Simulation summary

With AM05, we obtain for RhCo₆Pd (P6̄m2) a total magnetic moment per atom of 1.4 μ_B/atom.

With DFT-r2SCAN, we obtain for FeNiAs (P6̄2m) (↑↑↓) a total magnetic moment per atom of 0.3 μ_B/atom.

Calculations on Na2CoSe2 (Ibam) (spins up-up-down) with DFT-HSE06 yield a total magnetic moment per atom of 0.2 μ_B/atom.

With revTPSS, we obtain for Mo2VSe2Te4 (P3m1) (-1% biaxial strain in the (0001) plane) a total magnetic moment per atom of 0.1 μ_B/atom.

Calculations on UPtAs2 (P4/nmm) with DFT-PBEsol yield a total magnetic moment per atom of 0.3 μ_B/atom.

With PBEsol+U, we obtain for Mg₃ZnV₂O₈ (R3̄m) a total magnetic moment per atom of 0.1 μ_B/atom.

With DFT-r2SCAN, we obtain for Ru₂CoSn (F4̄3m) a total magnetic moment per atom of 1.2 μ_B/atom.

With r2SCAN+SOC, we obtain for VNb₂S₃Se₃ (P3m1) a total magnetic moment per atom of 0.1 μ_B/atom.

With MS-B86bl, we obtain for Co₅Al (P4/mmm) a total magnetic moment per atom of 1.3 μ_B/atom.

Calculations on Ca₂FeO₃Br (P4/nmm) with DFT-r2SCAN (remark: not the ground state) yield a total magnetic moment per atom of 0.7 μ_B/atom.

Calculations on antiperovskite Mn4N (Pm-3m) with LDA+SOC yield a total magnetic moment per atom of 2.0 μ_B/atom. In the lab, it shows a saturation moment per atom of 0.2 μB.

Calculations on GdAu₆Si₂ (P4/mmm) with rev-vdW-DF2+U yield a total magnetic moment per atom of 0.8 μ_B/atom.

With PBEsol+SOC, we obtain for Fe₂NiZnP (P4/mmm) (remark: not the ground state) a total magnetic moment per atom of 0.8 μ_B/atom.

With DFT-PBEsol, we obtain for Sm₂FeGe₄ (Amm2) a total magnetic moment per atom of 1.8 μ_B/atom.

With DFT-r2SCAN, we obtain for Cd6MnTe7 (R3m) a total magnetic moment per atom of 0.4 μ_B/atom.

Calculations on Co₈NiAg (P3m1) (+2% biaxial strain parallel to (112̄0)) with DFT-PBEsol yield a total magnetic moment per atom of 1.4 μ_B/atom.

With DFT-PBEsol, we obtain for NiCo₆In (P4/mmm) (with the lattice vectors of NiCo₆Al) a total magnetic moment per atom of 1.1 μ_B/atom.

Calculations on CaMnCl₆ (R3̄) with TPSSh yield a total magnetic moment per atom of 0.4 μ_B/atom.

Calculations on CoCd (P6/mmm) (all spins aligned parallel) with DFT-PBEsol yield a total magnetic moment per atom of 0.6 μ_B/atom.

With DFT-PBEsol, we obtain for Fe2Mn3Pt2Ni (Pmm2) a total magnetic moment per atom of 1.6 μ_B/atom.

Calculations on C₆H₁₈Cr₂N₁₂ (R3̄) ([11̄00] axis strained uniaxially by +0.8%) with r2SCAN+rVV10 yield a total magnetic moment per atom of 0.2 μ_B/atom.

Calculations on Ti2Ru (P-3m1) with DFT-PBEsol yield a total magnetic moment per atom of 0.3 μ_B/atom.

Calculations on Rb₂AgHoF₆ (P4/mcc) with mBEEF yield a total magnetic moment per atom of 0.4 μ_B/atom.

Calculations on MgMn₂SSe₂ (Imm2) with DFT (LDA) (remark: not the ground state) yield a total magnetic moment per atom of 1.7 μ_B/atom.